{"compound": "lutetium-doped ZrO2 in the polar Pca2_1 phase, Lu on 6.25% of cation sites with compensating V_O on 1.56% of O sites", "system": "no applied stress, one SQS realization with cell contents Zr30Lu2O63", "method": "hybrid DFT (HSE06)", "remark": "not checked against measurements", "⟨ε∞⟩": 4.61}
{"compound": "a-InGaZnO4 (cooling rate 270 K/ps)", "system": "O atom (bonded to 3 In and 1 Ga; 3.56 Å from the defect) at an O vacancy holding one H (charge +1; as H on metal; the missing O was bonded to 2 In and 1 Ga; nearest metals Ga at 1.9 Å, In at 2.3 Å, In at 2.6 Å, Zn at 2.8 Å and In at 3.1 Å)", "method": "LAK on r²SCAN geometries", "remark": "such values missed their lab check; a learned potential made the glass; the sign means little, as η is near 1", "electric quadrupole coupling constant C_Q of the O-17 nucleus [MHz]": -1.31}
{"compound": "Al at the Σ13 (510) symmetric tilt boundary with a [001] tilt axis in bcc molybdenum", "system": "1.32 solute atoms/nm²", "method": "RPBE", "remark": "the same calculation in r2SCAN missed its lab check", "min. E_seg, E(most stable segregation site) − E(most stable site in bulk Mo) [eV]": -0.27}
{"compound": "As on Se's site in free-standing monolayer 2H-WSe2", "method": "hybrid DFT (HSE06)", "remark": "such sites, shapes and spins missed their lab check", "total spin magnetization for charge state -1 [μ_B]": 0.0, "distance from As to the nearest W atom, charge state q = -1 [angstrom]": 2.55, "Bader partial charge on the As atom, cell charge -1 [e]": -0.43}
{"compound": "clean Ir(111) surface", "system": "C atom (bonded to 2 O and C) of intact adsorbed acetic acid, adsorbate coverage of 0.98 per nm²", "method": "r²SCAN ΔSCF on r²SCAN+rVV10 geometries", "remark": "not checked against measurements", "ΔBE(C 1s) vs. C bonded to 2 O and C in AcOH(g) after adding Φ of the adsorbate-free surface [eV]": -1.98, "initial-state (IS) contribution to the C 1s core-electron binding energy (CEBE) shift from C coordinated by 2 O and one C in gaseous AcOH, corrected by adding the adsorbate-free substrate's work function [eV]": 1.91, "final-state contribution to the C 1s core-level shift relative to C bonded to 2 O and C in gas-phase AcOH after adding the work function of the adsorbate-free surface [eV]": -3.89}
{"compound": "clean Ru(0001) surface", "system": "bis(ethylcyclopentadienyl)ruthenium adsorbed on a full inhibitor layer of 2,2,6,6-tetramethyl-3,5-heptanedione (enol) (bound by Hthd → C11H19O2* + ½ H2; 1.9 per nm²), 1.57 nm² surface unit cell", "method": "optB88-vdW//r²SCAN+rVV10", "remark": "not checked against measurements", "adsorption energy for molecular (undissociated) adsorption, negative if favorable [eV]": -0.81}
{"compound": "gas-phase oxidative addition Ir(EtCp) + CH4 → IrH(EtCp)(CH3)", "method": "PBE0-D3(BJ) on a saddle from the learned potential OrbMol-v2", "remark": "not checked against measurements; DFT didn't confirm this saddle; strong spin-orbit coupling is left out", "transition-state electronic energy relative to the separated reactants (triplet path, step 1 of 2) [kJ/mol]": 2.7}
{"compound": "a shorted capacitor of wurtzite GaN (0001) between Ta(110) electrodes", "system": "8 cation planes thick, bcc Ta strained to fit the film, single domain", "method": "r²SCAN+rVV10", "remark": "not checked against measurements", "mean out-of-plane polar cation–anion displacement δz in the bulk crystal [angstrom]": 0.64}